Simulation summary

| formula | space group | case | theory | magnetic moment of Cd [μB] |
|---|---|---|---|---|
| Ni | Fm-3m, cubic | Cd solute atom at the (111) surface, unreconstructed (557) slab with close-packed, square-faceted steps and 12.0 Å terraces, Cd embedded in the outermost layer on central terrace Ni sites at 7.3 Å intervals parallel to the step | r2SCAN+rVV10 on rescaled PBEsol geometries | 0.0 |